Calculated properties

Yb2Au in Pnma, No. 62; r2SCAN; imaginary part of the interband dielectric function at 3 eV: 6.1; imaginary part of the interband dielectric function at 5 eV: 4.3